compound & theory & remark & adsorption energy (in its physisorption well, negative if bound) [eV] \\
\hline
one H2O molecule on free-standing graphene with a divacancy whose 4 rim atoms are replaced by O & HSE06-D3(BJ) on r2SCAN+rVV10 geometries & r2SCAN+rVV10 missed its lab check on the few such cases measured & -0.212 \\
one N2 molecule on free-standing monolayer h-BN with a triangular nine-atom hole (six B and three N) whose 9 rim atoms each carry one H & r2SCAN+rVV10 & r2SCAN+rVV10 missed its lab check on the few such cases measured & -0.140 \\